r²SCAN run on CePt2Ge2 (space group No. 129) finished: number of electrons in occupied 5d states per Ce atom = 2.2, Ce 5d-band center vs. EF (occupied states) = -2.86 eV, number of electrons in occupied 4f states per Ce atom = 1.2, Ce 4f-band center vs. EF (occupied states) = -0.51 eV, number of electrons in occupied 5d states per Pt atom = 8.9, Pt 5d-band center vs. EF (occupied states) = -3.98 eV
r²SCAN run on BaCuGe (space group P-6m2) finished: number of electrons in occupied 4p states per Ge atom = 3.8, Ge 4p-band center vs. EF (occupied states) = -1.58 eV
r²SCAN run on RhPt2Bi4 (space group No. 12) finished: number of electrons in occupied 6p states per Bi atom = 3.1, Bi 6p-band center vs. EF (occupied states) = -3.39 eV
r²SCAN run on YMgIr2Ga2 (space group No. 164) finished: number of electrons in occupied 4p states per Ga atom = 2.4, Ga 4p-band center vs. EF (occupied states) = -3.53 eV
r²SCAN run on Ag4TeSe (space group C2/c) finished: number of electrons in occupied 4d states per Ag atom = 9.9, Ag 4d-band center vs. EF (occupied states) = -4.31 eV, number of electrons in occupied 5s states per Te atom = 1.8, Te 5s-band center vs. EF (occupied states) = -11.74 eV, number of electrons in occupied 5p states per Te atom = 4.8, Te 5p-band center vs. EF (occupied states) = -3.17 eV
r2SCAN+rVV10 run on C5H6MnN8 (space group No. 43) finished: number of electrons in occupied 1s states per H atom = 0.6, H 1s-band center vs. VBM (occupied states) = -6.63 eV
r²SCAN run on SrIrCuGa (space group No. 160) finished: number of electrons in occupied 5d states per Ir atom = 8.4, Ir 5d-band center vs. EF (occupied states) = -2.38 eV, number of electrons in occupied 3d states per Cu atom = 9.7, Cu 3d-band center vs. EF (occupied states) = -3.15 eV, number of electrons in occupied 4s states per Ga atom = 1.3, Ga 4s-band center vs. EF (occupied states) = -7.07 eV
r²SCAN run on YIrPdSi2 (space group I-4m2) finished: number of electrons in occupied 3p states per Si atom = 2.9, Si 3p-band center vs. EF (occupied states) = -4.32 eV
r2SCAN+rVV10 run on Fr4BrCl3 (space group No. 65) finished: number of electrons in occupied 4p states per Br atom = 5.8, Br 4p-band center vs. VBM (occupied states) = -0.20 eV, number of electrons in occupied 3p states per Cl atom = 5.8, Cl 3p-band center vs. VBM (occupied states) = -0.53 eV
r²SCAN run on Ba3Fe2O5Te (space group No. 123) finished: number of electrons in occupied 5p states per Ba atom = 5.9, Ba 5p-band center vs. VBM (occupied states) = -12.44 eV, number of electrons in occupied 3d states per Fe atom = 5.9, Fe 3d-band center vs. VBM (occupied states) = -5.21 eV, number of electrons in occupied 2p states per O atom = 5.2, O 2p-band center vs. VBM (occupied states) = -3.74 eV
r²SCAN run on Lu3Ir2Ge3 (space group No. 63) finished: number of electrons in occupied 5d states per Lu atom = 2.1, Lu 5d-band center vs. EF (occupied states) = -3.00 eV, number of electrons in occupied 4f states per Lu atom = 14, Lu 4f-band center vs. EF (occupied states) = -4.91 eV, number of electrons in occupied 5d states per Ir atom = 8.1, Ir 5d-band center vs. EF (occupied states) = -2.95 eV
r²SCAN run on Pt4Cu3Sb (space group No. 139) finished: number of electrons in occupied 5d states per Pt atom = 9.1, Pt 5d-band center vs. EF (occupied states) = -3.52 eV, number of electrons in occupied 3d states per Cu atom = 9.8, Cu 3d-band center vs. EF (occupied states) = -2.54 eV, number of electrons in occupied 5s states per Sb atom = 1.6, Sb 5s-band center vs. EF (occupied states) = -10.89 eV
r²SCAN run on Cr5Te6Se2 (space group C2/m) finished: number of electrons in occupied 4p states per Se atom = 4.6, Se 4p-band center vs. EF (occupied states) = -2.77 eV
r²SCAN run on BaSn2 (space group No. 194) finished: number of electrons in occupied 5p states per Ba atom = 6.0, Ba 5p-band center vs. EF (occupied states) = -14.68 eV, number of electrons in occupied 5s states per Sn atom = 1.6, Sn 5s-band center vs. EF (occupied states) = -7.77 eV, number of electrons in occupied 5p states per Sn atom = 3.1, Sn 5p-band center vs. EF (occupied states) = -2.90 eV
r2SCAN+U run on Sr8MgMn6O20 (space group No. 1) finished: number of electrons in occupied 3d states per Mn atom = 4.9, Mn 3d-band center vs. VBM (occupied states) = -4.63 eV, number of electrons in occupied 2p states per O atom = 5.2, O 2p-band center vs. VBM (occupied states) = -3.44 eV
r²SCAN run on Mg2Pd8Sn (space group C2/m) finished: number of electrons in occupied 4d states per Pd atom = 9.5, Pd 4d-band center vs. EF (occupied states) = -2.69 eV, number of electrons in occupied 5s states per Sn atom = 1.3, Sn 5s-band center vs. EF (occupied states) = -8.14 eV, number of electrons in occupied 5p states per Sn atom = 2.5, Sn 5p-band center vs. EF (occupied states) = -4.08 eV
r2SCAN+rVV10 run on Sn(PF6)F (space group No. 1) finished: number of electrons in occupied 5s states per Sn atom = 1.8, Sn 5s-band center vs. VBM (occupied states) = -2.36 eV, number of electrons in occupied 5p states per Sn atom = 0.7, Sn 5p-band center vs. VBM (occupied states) = -3.54 eV, number of electrons in occupied 3p states per P atom = 0.8, P 3p-band center vs. VBM (occupied states) = -7.12 eV
r²SCAN run on Ba2Ga2Ge2As (space group C2/m) finished: number of electrons in occupied 5p states per Ba atom = 5.9, Ba 5p-band center vs. EF (occupied states) = -14.12 eV, number of electrons in occupied 4s states per Ga atom = 1.3, Ga 4s-band center vs. EF (occupied states) = -6.41 eV, number of electrons in occupied 4p states per Ga atom = 2.1, number of electrons in occupied 4s states per Ge atom = 1.4
r2SCAN+U run on CaNi3(CO3)4 (space group No. 155) finished: number of electrons in occupied 3d states per Ni atom = 8.2, Ni 3d-band center vs. VBM (occupied states) = -2.64 eV, number of electrons in occupied 2p states per C atom = 1.4, C 2p-band center vs. VBM (occupied states) = -6.71 eV, number of electrons in occupied 2p states per O atom = 4.9, O 2p-band center vs. VBM (occupied states) = -3.86 eV
r2SCAN+rVV10 run on BaAgInBi2 (space group No. 119) finished: number of electrons in occupied 5p states per In atom = 2.0, number of electrons in occupied 6s states per Bi atom = 1.8, Bi 6s-band center vs. EF (occupied states) = -11.11 eV, number of electrons in occupied 6p states per Bi atom = 4.0, Bi 6p-band center vs. EF (occupied states) = -2.68 eV
r²SCAN run on LaY2Mg3RhIr2 (space group No. 38) finished: number of electrons in occupied 5d states per La atom = 2.5, La 5d-band center vs. EF (occupied states) = -2.59 eV, number of electrons in occupied 4f states per La atom = 0.2, La 4f-band center vs. EF (occupied states) = -1.91 eV, number of electrons in occupied 4d states per Y atom = 2.1, Y 4d-band center vs. EF (occupied states) = -2.50 eV
r2SCAN+U run on TlCuGaF6 (space group No. 5) finished: number of electrons in occupied 6s states per Tl atom = 1.9, Tl 6s-band center vs. VBM (occupied states) = -1.39 eV, number of electrons in occupied 6p states per Tl atom = 0.3, Tl 6p-band center vs. VBM (occupied states) = -3.17 eV, number of electrons in occupied 3d states per Cu atom = 9.1, Cu 3d-band center vs. VBM (occupied states) = -3.08 eV
r²SCAN run on LaAu2InGe (space group No. 129) finished: number of electrons in occupied 5s states per In atom = 1.2, In 5s-band center vs. EF (occupied states) = -5.82 eV, number of electrons in occupied 5p states per In atom = 2.3, In 5p-band center vs. EF (occupied states) = -3.12 eV, number of electrons in occupied 4s states per Ge atom = 1.5, Ge 4s-band center vs. EF (occupied states) = -8.88 eV
r²SCAN run on AgSbF6 (space group No. 225) finished: number of electrons in occupied 2p states per F atom = 5.6, F 2p-band center vs. VBM (occupied states) = -4.29 eV
r²SCAN run on α-Na2PtO3 (space group C2/c) finished: number of electrons in occupied 5d states per Pt atom = 7.7, Pt 5d-band center vs. VBM (occupied states) = -3.66 eV, number of electrons in occupied 2p states per O atom = 5.0, O 2p-band center vs. VBM (occupied states) = -3.33 eV
r²SCAN run on FeNiPd (space group I4mm) finished: number of electrons in occupied 3d states per Fe atom = 6.6, Fe 3d-band center vs. EF (occupied states) = -3.31 eV, number of electrons in occupied 3d states per Ni atom = 8.8, Ni 3d-band center vs. EF (occupied states) = -2.14 eV, number of electrons in occupied 4d states per Pd atom = 9.3, Pd 4d-band center vs. EF (occupied states) = -3.36 eV
r²SCAN run on MnPd4Sn (space group No. 12) finished: number of electrons in occupied 5p states per Sn atom = 2.7, Sn 5p-band center vs. EF (occupied states) = -4.10 eV
r²SCAN run on Ca2Pd3Al5 (space group No. 72) finished: number of electrons in occupied 4d states per Pd atom = 9.4, Pd 4d-band center vs. EF (occupied states) = -3.80 eV, number of electrons in occupied 3p states per Al atom = 2.3, Al 3p-band center vs. EF (occupied states) = -2.83 eV
r2SCAN+rVV10 run on C22H16N2O (space group No. 1) finished: number of electrons in occupied 2p states per N atom = 3.2, N 2p-band center vs. VBM (occupied states) = -5.53 eV
r2SCAN+rVV10 run on CsBiIn2I6 (space group R3) finished: number of electrons in occupied 5p states per Cs atom = 6.0, Cs 5p-band center vs. VBM (occupied states) = -8.91 eV, number of electrons in occupied 6s states per Bi atom = 2.0, Bi 6s-band center vs. VBM (occupied states) = -11.36 eV, number of electrons in occupied 6p states per Bi atom = 2.3, number of electrons in occupied 5s states per In atom = 1.9
r2SCAN+rVV10 run on Rb3Ca2MgCl9 (space group No. 164) finished: number of electrons in occupied 4p states per Rb atom = 6.0, Rb 4p-band center vs. VBM (occupied states) = -8.71 eV, number of electrons in occupied 3p states per Cl atom = 5.8, Cl 3p-band center vs. VBM (occupied states) = -1.17 eV
r²SCAN run on Eu2B5O9Br (space group Pnn2) finished: number of electrons in occupied 5d states per Eu atom = 0.8, Eu 5d-band center vs. VBM (occupied states) = -6.44 eV, number of electrons in occupied 4f states per Eu atom = 7.0, Eu 4f-band center vs. VBM (occupied states) = -0.14 eV, number of electrons in occupied 2p states per B atom = 1.0, B 2p-band center vs. VBM (occupied states) = -9.41 eV